Calculated properties

Calculations on a molybdenum vacancy close to the a-SiO2/ML-MoS2 interface (interface 2, 3.1 Å into the single-layer MoS2, bonded to 6 S) with HISS (remark: one site in one model; shallow levels aren't counted; includes a wider rearrangement of the stack; the carrier is trapped on other atoms nearby) yield a stable charge with the Fermi level at the VBM of monolayer MoS2 of 1 e and a stable charge with the Fermi level at the CBM of monolayer MoS2 of -2 e.